When a ruthenium interstitial in hexagonal molybdenum ditelluride is calculated with r2SCAN+rVV10 (remark: this charge state isn't settled), the Q_Bader(Ru), q = 0 is -0.19 e.